{"compound": "zirconium titanium oxide (ZrTiO4)", "space_group": "P2/c", "system": "(010) surface, 15.4 Å slab", "method": "PBEsol+U", "remark": "doubtful: it includes the strain energy of another functional's geometry", "E_surf [J/m²]": 0.8}
{"compound": "Mg5Ni", "space_group": "P4/mmm", "system": "(101) surface, 9.0 Å film", "method": "HISS", "remark": "doubtful: it includes the strain energy of another functional's geometry", "E_surf [J/m²]": 0.9}